DFT results

Crystal; System; Functional; Remark; Result
gas-phase reaction PdCl2(tmeda) → PdCl(tmeda) + Cl; tmeda: tetramethylethylenediamine; a collision-limit estimate on r²SCAN-D4//PBE0-D3(BJ); not checked against measurements; "upper limit of log10 k∞ (k∞ in s⁻¹) at 200 °C -20.1; upper limit of log10 k∞ (k∞ in s⁻¹) at 300 °C -13.5; upper limit of log10 k∞ (k∞ in s⁻¹) at 400 °C -8.8"
gas-phase reaction Mg(iBu)Cl → MgCl + iBu; -; a collision-limit estimate on PBE0-D3(BJ); not checked against measurements; "upper limit of log10 k∞ (k∞ in s⁻¹) at 200 °C -7.4; upper limit of log10 k∞ (k∞ in s⁻¹) at 300 °C -2.8; upper limit of log10 k∞ (k∞ in s⁻¹) at 400 °C 0.4"
gas-phase reaction WCl4(NH2)2 → WCl3(NH2)2 + Cl; -; a collision-limit estimate on ωB97M(2)//PBE0-D3(BJ); not checked against measurements; "upper limit of log10 k∞ (k∞ in s⁻¹) at 200 °C -5.7; upper limit of log10 k∞ (k∞ in s⁻¹) at 300 °C -1.6; upper limit of log10 k∞ (k∞ in s⁻¹) at 400 °C 1.2"
gas-phase reaction GaHBr2 → GaBr2 + H; -; a collision-limit estimate on PBE0-D3(BJ); not checked against measurements; "upper limit of log10 k∞ (k∞ in s⁻¹) at 200 °C -16.4; upper limit of log10 k∞ (k∞ in s⁻¹) at 300 °C -10.6; upper limit of log10 k∞ (k∞ in s⁻¹) at 400 °C -6.6"
gas-phase reaction Ir(thd)(CO)2 → Ir(thd)(CO) + CO; thd: 2,2,6,6-tetramethyl-3,5-heptanedionato; a collision-limit estimate on ωB97M(2)//PBE0-D3(BJ); not checked against measurements; "upper limit of log10 k∞ (k∞ in s⁻¹) at 200 °C -13.7; upper limit of log10 k∞ (k∞ in s⁻¹) at 300 °C -8.1; upper limit of log10 k∞ (k∞ in s⁻¹) at 400 °C -4.1"
gas-phase reaction [V(OMe)4]2 → 2 V(OMe)4; -; a collision-limit estimate on PBE0-D3(BJ); "not checked against measurements; a ground state's spin is unsure; at the collision or kT/h limit"; upper limit of log10 k∞ (k∞ in s⁻¹) at 400 °C 13.1
gas-phase reaction [AlMe2(NEt2)]2 → 2 AlMe2(NEt2); -; a collision-limit estimate on ωB97M(2)//PBE0-D3(BJ); not checked against measurements; "upper limit of log10 k∞ (k∞ in s⁻¹) at 200 °C -3.0; upper limit of log10 k∞ (k∞ in s⁻¹) at 300 °C 1.1; upper limit of log10 k∞ (k∞ in s⁻¹) at 400 °C 3.9"
gas-phase reaction ZnCl(NSi2H6) → ZnCl + NSi2H6; NSi2H6: disilylamido; a collision-limit estimate on ωB97M(2)//PBE0-D3(BJ); not checked against measurements; "upper limit of log10 k∞ (k∞ in s⁻¹) at 200 °C -23.9; upper limit of log10 k∞ (k∞ in s⁻¹) at 300 °C -16.5; upper limit of log10 k∞ (k∞ in s⁻¹) at 400 °C -11.2"